Computed values

formula  symmetry  system  functional  remark  result
Ti4Nb3C3N4  I4mm  P substituting for N (next to 1 Nb and 5 Ti), 25% P  vdW-DF  doubtful: the average over energy may be far from the value at the Fermi level itself, and can even change the other way  electronic DOS in a window of about ±0.4 eV centered on the Fermi energy 0.427 states/eV per atom
Ba2Ir3O8  C2/m  N substituting for O (site 2 of 3), 1 in 16  HSEsol  doubtful: the average over energy may be far from the value at the Fermi level itself, and can even change the other way  electronic DOS in a window of about ±0.4 eV centered on the Fermi energy 0.187 states/eV per atom
Mg12AuIn3  P4/mmm  neutral Au-on-Mg antisite (site 2 of 5), 32-atom cell  r²SCAN  doubtful  electronic DOS in a window of about ±0.4 eV centered on the Fermi energy 0.396 states/eV per atom
Co20Al3B6  Fm-3m  O substituting for B, 1 in 6  r²SCAN+rVV10  -  electronic DOS in a window of about ±0.4 eV centered on the Fermi energy 0.762 states/eV per atom; spin polarization near E$_F$ -53.72 %; net spin magnetic moment per cell 26.29 μ_B; highest spin moment of any atom 1.863 μ_B
Pt5AgSi  P4/mmm  neutral Pt vacancy (11-fold site), 28-atom cell  HSE06  -  electronic DOS in a window of about ±0.4 eV centered on the Fermi energy 0.518 states/eV per atom
WTi2VC4  P-1  Mo substituting for W, 1 in 4  r²SCAN  -  electronic DOS in a window of about ±0.4 eV centered on the Fermi energy 0.366 states/eV per atom
ScAg$_8$Zn$_2$  C2/m  -  r²SCAN  -  electronic DOS in a window of about ±0.4 eV centered on the Fermi energy 0.291 states/eV per atom
Zr$_3$Sn  Pmmn  -  BEEF-vdW  -  electronic DOS in a window of about ±0.4 eV centered on the Fermi energy 0.960 states/eV per atom
hexagonal Ni$_3$In  -  vanadium-on-In substitution, x_V = 25%  r²SCAN  doubtful: the average over energy may be far from the value at the Fermi level itself, and can even change the other way  electronic DOS in a window of about ±0.4 eV centered on the Fermi energy 0.995 states/eV per atom
MgAg$_2$Sn  P4/mmm  Pb-on-Sn substitution, 1 out of 8  r²SCAN  -  electronic DOS in a window of about ±0.4 eV centered on the Fermi energy 0.283 states/eV per atom
In5GaAs2Sb4  Pm  Ge substituting for Sb (site 4 of 4), 1 in 8  r²SCAN  -  electronic DOS in a window of about ±0.4 eV centered on the Fermi energy 0.477 states/eV per atom
FeCoAl2  I41/amd  -  PBEsol  -  electronic DOS in a window of about ±0.4 eV centered on the Fermi energy 0.768 states/eV per atom; spin polarization near E$_F$ -37.80 %; highest spin moment of any atom 0.540 μ_B
infinite-layer SrCuO$_2$  -  Fe-on-Cu substitution, 1 out of 8  PBEsol  doubtful: the cells may be in different spin or electronic states, so their differences needn't come from the stated change  electronic DOS in a window of about ±0.4 eV centered on the Fermi energy 0.195 states/eV per atom
Hf$_2$Ta$_2$CN$_3$  P-3m1  Mo-on-Ta substitution, 1 out of 8  HSE06  -  electronic DOS in a window of about ±0.4 eV centered on the Fermi energy 0.236 states/eV per atom
Ti2V3Ir  R-3m  -  PBEsol  -  electronic DOS in a window of about ±0.4 eV centered on the Fermi energy 0.752 states/eV per atom; Voigt–Reuss–Hill shear modulus 81.87 GPa; Young's modulus E in the Hill approximation 216.2 GPa; C$_{11}$ 284.3 GPa; C$_{12}$ 134.0 GPa; C$_{13}$ 159.9 GPa
AlB2-type TaB2  P6/mmm  Y substituting for Ta, 4.17% Y  r²SCAN-L  doubtful: the k-mesh, or the interpolation on it, may be too coarse  electronic DOS in a window of about ±0.4 eV centered on the Fermi energy 0.306 states/eV per atom
Ga$_3$Bi$_2$SbSe$_6$Te$_3$  P31m  -  r²SCAN+D3(BJ)  -  electronic DOS in a window of about ±0.4 eV centered on the Fermi energy 0.089 states/eV per atom
A15 Mo$_3$Sn  -  La-on-Mo substitution, x_La = 16.7%  PBEsol  -  electronic DOS in a window of about ±0.4 eV centered on the Fermi energy 0.788 states/eV per atom
Nb$_4$AlSiC$_2$  P-6m2  As-on-Si substitution, 1 out of 4  r²SCAN  -  electronic DOS in a window of about ±0.4 eV centered on the Fermi energy 0.343 states/eV per atom
W$_4$C$_3$Si  P6$_3$/mmc  In-on-Si substitution, x_In = 25%  r²SCAN  -  electronic DOS in a window of about ±0.4 eV centered on the Fermi energy 0.469 states/eV per atom
Sc$_4$PAsBi$_2$  P2/m  neutral Sc-site vacancy (next to 2 As, 3 Bi and 1 P), 32-atom supercell  HSE06  -  electronic DOS in a window of about ±0.4 eV centered on the Fermi energy 0.239 states/eV per atom
rock-salt LuS  Fm-3m  -  r²SCAN+D4+SOC  -  electronic DOS in a window of about ±0.4 eV centered on the Fermi energy 0.377 states/eV per atom
TaRhCu4  F-43m  Fe substituting for Rh, 1 in 4  r²SCAN  -  electronic DOS in a window of about ±0.4 eV centered on the Fermi energy 0.502 states/eV per atom; spin polarization near E$_F$ -15.94 %; net spin magnetic moment per cell 1.098 μ_B; highest spin moment of any atom 2.682 μ_B
PdSbF$_6$  Fm-3m  Bi-on-Sb substitution, 1 out of 4  PBEsol  -  electronic DOS in a window of about ±0.4 eV centered on the Fermi energy 0.362 states/eV per atom